{"compound": "LuFeNO (110)", "space_group": "P4/mmm", "system": "9.2 Å film", "method": "PBEsol+DMFT", "max. long-lived d moment (PM state) [μ_B]": 3.803, "maximum short-time (τ = 0) d-shell moment [μ_B]": 3.834}
{"compound": "Rb3NiO2", "space_group": "P42/mnm", "system": "Rh_Ni center, 1 in 4", "method": "PBEsol", "remark": "doubtful: two programs disagree under PBEsol", "density of states N(E) averaged over approximately E_F ± 0.4 eV [states/eV per atom]": 0.440, "DOS spin polarization near E_F [%]": -98.28, "total spin moment m_s of the cell [μ_B]": 5, "largest atomic spin magnetic moment [μ_B]": 1.063}